DFT results

[PBEsol] Cu migration along the hcp Ru (11-23)[1-100] symmetric tilt GB (remark: the same calculation in r2SCAN missed its lab check): excess energy of Cu on a substitutional site over the most favorable Cu configuration there = 0.00 eV, ΔE(Cu_Ru–V_Ru) vs. the lowest-energy Cu configuration there = 1.71 eV, excess energy of interstitial or interstitialcy Cu over the most favorable Cu state there = 1.36 eV
[CCSD(T)//ωB97X-D3(BJ)] ion-pair production in the gas phase (e + BCl3(AsH3) → AsH3⁺ + BCl3⁻ + e) (remark: not checked against measurements): thermochemical threshold E_th(0 K) = 9.12 eV